{"formula": "SiH3N(CH3)2* dissociation into SiH2N(CH3)2* and H* on Si-terminated Mo3Si(110) with 16.3 preadsorbed O atoms per nm²", "case": "1.35 nm² cell", "xc": "harmonic transition-state theory on rev-vdW-DF2", "remark": "this method missed its lab check on clean surfaces' barriers; the surface itself rearranges; counts from the reactant's rearranged layer; the top may be too high, as its layer is in a higher form than the reactant's; the search may have missed a lower arrangement of the layer; may include a further rebuilding of the surface; any barrier to entering the layer is left out; may be too fast, as any rise to the separated fragments isn't counted", "log10 of the reaction probability per collision from the gas (300 °C, if the layer doesn't block it)": 0.0}
{"formula": "m-HfO2", "case": "In_Hf-Cu_i, charge 0, atom: In with 7 O at 2.13 to 2.47 Å and 1 Cu at 2.46 Å, part of the defect", "xc": "r²SCAN ΔSCF", "remark": "such values missed their lab check, which had only other elements", "core-level In 3d binding-energy shift (relative to In on Hf's site at charge -1) [eV]": 0.32, "initial-state part of the In 3d shift (relative to In on Hf's site at charge -1) [eV]": 0.43, "final-state (screening) part of the In 3d shift (relative to In on Hf's site at charge -1) [eV]": -0.11}